Computed values

Task: estimate the PET-MAD-S 1.6 (machine-learned potential) result for tetragonal ordered Cd0.25Zn0.75Se (I-42m).
Answer: Hill-averaged shear modulus GH 25.37 GPa, modulus of elasticity (Hill average) 66.30 GPa, elastic constant C11 79.10 GPa, elastic constant C12 46.24 GPa, elastic constant C13 46.52 GPa and elastic constant C33 78.18 GPa